compound	space group	case	method	remark	surface energy [J/m2]
CoNi intermetallic	Pnma	(100) facet	PBEsol	-	2.61
RbPO<sub>3</sub> (rubidium metaphosphate)	P2<sub>1</sub>/c	(100) facet	r²SCAN	-	0.29
K1 N1 Se2 V2(001) slab	P4/mmm	-	r²SCAN	-	0.30
Ac2 Ag1 As2 Mg1 Sb1(01-18) slab	R3m	-	r2SCAN+rVV10	-	0.75
Ca8 O24 Si1 Ti7(-113) slab	P-1	-	r²SCAN	-	1.16
ScTiO<sub>3</sub> (scandium titanium oxide)	R-3	(11-23) facet	r²SCAN	-	1.38
Y<sub>4</sub>Mn<sub>3</sub>Al<sub>5</sub> intermetallic	P-6m2	(10-11) facet	r²SCAN	-	1.46
Ti<sub>3</sub>MoMn<sub>6</sub>Al<sub>2</sub> intermetallic	P3m1	(20-21) facet	r²SCAN	-	2.18
V<sub>2</sub>Cr<sub>2</sub>C<sub>3</sub> (vanadium chromium carbide)	R-3m	(10-14) facet	r²SCAN	-	2.10
Li<sub>2</sub>In<sub>3</sub>Bi<sub>3</sub> intermetallic	R3m	(0001) facet	r²SCAN	-	0.30
ordered Mg<sub>0.25</sub>Zn<sub>0.75</sub>O(110) slab	Pm-3m	-	r²SCAN	-	1.43
Co<sub>2</sub>PdTa<sub>4</sub>Se<sub>12</sub> (cobalt palladium tantalum selenide)	C2/m	(20-1) facet, spin-unpolarized	r2SCAN+rVV10	-	0.18
Al3VO7	R3	(02-21) surface	r²SCAN	-	1.22
Co2 H1 Mn1 O6(011) slab	Pmn2<sub>1</sub>	-	r²SCAN	-	1.12
SnNbO3F	Pna21	(010) surface	r²SCAN	-	0.30
AgFeF<sub>5</sub> (silver iron fluoride)	C2/c	(001) facet	r2SCAN+U	-	0.41
MnIrB (manganese iridium boride)	P-62m	(11-21) facet	r²SCAN	-	1.81
Nb2Fe3Al	P63/mmc	(21-30) surface	r²SCAN	-	2.63
Zn<sub>2</sub>SiO<sub>4</sub> (zinc silicate)	Fddd	(101) facet	r²SCAN	perhaps lowered by a distortion	0.74
K2NiF4-type calcium orthogermanate(112) slab	-	-	r²SCAN	-	1.22
La4 Li6 Na1 O24 V8(001) slab	Pmm2	-	r²SCAN	-	0.98
ZnGe(NH3)2S3	R3	(11-20) surface	r²SCAN	perhaps lowered by a distortion	0.18
Pr5GdO8	P3m1	(0001) surface	r²SCAN	may be polar	0.70
CoIr<sub>2</sub> intermetallic	P6<sub>3</sub>mc	(10-10) facet	r²SCAN	-	2.48